Computed values

Within HSE06, interstitial H in alpha-quartz GeO2 (P3121) (charge 0, spin 1/2, about C1 symmetry, nucleus: Ge with 3 O at 1.78 to 1.82 Å, with the most spin) (remark: this charge is never the stable one; the sign means little, as η is near 1) is found to have a ⁷³Ge quadrupolar coupling constant of 26.0 MHz and a η_EFG of 0.95.
Within PBEsol on HSE06 geometries, Ge on Al's site next to a vacancy of Al in α-Al2O3 (R-3c) (charge +1, spin 3/2, about C3 symmetry, nucleus: Ge with 6 O at 1.86 to 1.94 Å, part of the defect, 3.82 Å from the atom with the most spin) (remark: a state with opposed spins is lower; the ground state is unsure) is found to have a ⁷³Ge quadrupolar coupling constant of -5.27 MHz and an integrated spin magnetization in the atom's Voronoi volume of -0.001 electrons.
Within PBEsol on HSE06 geometries, germanium on the gallium site neighboring a gallium monovacancy in β-Ga2O3 (charge 0, spin 1, on the Ga site with 4 O at a mean 1.84 Å and the Ga site with 4 O at a mean 1.84 Å, about C2h symmetry, nucleus: Ge with 6 O at 1.90 to 1.93 Å, part of the defect, 3.72 Å from the atom with the most spin) is found to have a ⁷³Ge quadrupolar coupling constant of -12.7 MHz and an integrated spin magnetization in the atom's Voronoi volume of -0.001 electrons.
Within PBEsol on HSE06 geometries, carbon on the silicon site neighboring germanium on the silicon site in alpha-quartz SiO2 (P3_221) (charge +1, spin 1/2, about C1 symmetry, nucleus: Ge with 4 O at 1.71 to 1.82 Å, part of the defect, 4.14 Å from the atom with the most spin) is found to have a ⁷³Ge quadrupolar coupling constant of -53.2 MHz and an integrated spin magnetization in the atom's Voronoi volume of 0.000 electrons.